Simulation summary

crystal; space group; system; theory; result
cubic lithium scandium platinum silicide (LiScPtSi); No. 216; +1% (001) biaxial strain; DFT (r2SCAN); volume 14.9 Å³ per atom
BaZn2SiSn; I4mm; -; optPBE-vdW; density of states within about 0.2 eV of the Fermi level 0.257 states/eV per atom